Computed values

We ran r²SCAN on BiAlO3 (Cmc21, orthorhombic) and found that its volume per atom is 12.1 Å³/atom.

We ran GGA-PBEsol on the (0001) face of Zr5Pb3O (P63/mcm, hexagonal) and found that its surface energy σ is 1.28 J m-2.

We ran r2SCAN+rVV10 on KNa(HNO3)4(NO3)2 (P1) (no spin) and found that its theoretical density is 2.13 g/cc and its atomisation energy per atom is 3.73 eV per atom.

When Hg2Tl7 (P-3m1) is calculated with r2SCAN+rVV10, the magnetic moment per atom is 0.00 Bohr magnetons per atom.

When KGd(CO3)2 (C2/c, monoclinic) is calculated with r²SCAN, the formation energy is -2.22 eV per atom.

When Tl2Zn3Se4 (P-4m2) is calculated with r2SCAN+rVV10, the shear elastic modulus is 14 GPa and the modulus of elasticity in tension is 36 GPa.

We ran r²SCAN on Cs2C2O4 (Pbam, orthorhombic) and found that its bulk modulus B_0 is 27 GPa.

We ran GGA-PBEsol on the (10-10) face of KLa2Te3 (P63/mmc, hexagonal) and found that its WF is 2.88 eV.

We ran r²SCAN on Mg2Zr3N5 (P63/mmc, hexagonal) and found that its shear elastic modulus is 141 GPa and its modulus of elasticity in tension is 343 GPa.

We ran r²SCAN on the (110) surface of SiC (Cmc21) and found that its surface energy σ is 2.74 J m-2. In experiments on SiC (phase not stated), the mean surface energy is 2.8 J/m² (ceramic).

When SrRh3O6 (Cmcm, orthorhombic) is calculated with r²SCAN, the volume per atom is 13.8 Å³/atom.

When Ca2AlPCl4 (P-3m1, trigonal) is calculated with r²SCAN, the bulk modulus B_0 is 16 GPa.